non-crystalline InGaZnO4, O atom (neighbours Ga at 1.83 Å (which has 4 O), Zn at 1.89 Å (4 O), Zn at 2.20 Å (4 O), In at 2.30 Å (6 O); 2.82 Å from the defect) at an O vacancy holding two H (charge +1; as two H on metals; the missing O was bonded to 1 Ga and 2 Zn; nearest metals Zn at 1.7 Å, Zn at 2.6 Å, Ga at 3.5 Å, Zn at 3.5 Å and Zn at 3.5 Å)
functional: HSE06 on r²SCAN geometries
remark: a learned potential made the glass; this form is never the stable one in HSE06
contact hyperfine parameter for O-17: -19.9 MHz
principal value of A(¹⁷O) with the smallest magnitude: -13.4 MHz
intermediate-magnitude ¹⁷O A-tensor principal component: -13.5 MHz
¹⁷O HFC tensor principal value of greatest magnitude: -32.7 MHz